{"compound": "Ge", "system": "Cr on a lattice site, charge -1, 3 unpaired electrons", "method": "DFT-HSE06", "remark": "from a small supercell, whose images affect the defect strongly", "minimum chromium–germanium separation r_min [Å]": 2.46, "bond-stretching force constant k between Cr and its nearest Ge neighbor [eV/Å²]": 7.6, "Cr–Ge distance (2nd to 4th nearest Ge atoms) [Å]": 2.46, "radial force constant k_r between Cr and each of the 2nd to 4th closest neighbouring Ge atoms [eV/Å²]": 6.6}